First-principles data

Task: estimate the r2SCAN result for the recoil ejection of SiO(CH3) from the surface of (101) face of α-cristobalite SiO2 with 4.9 OCH3 per square nanometre (whole SiO(CH3) group kicked along the outward surface normal, 3 Si–O bonds to the surface, group's Si atom 3.33 Å below the topmost atom, 1.63 nm² cell, 0 K).
Answer: mean Bader charge of the O bonded to it (before the kick) -1.62 e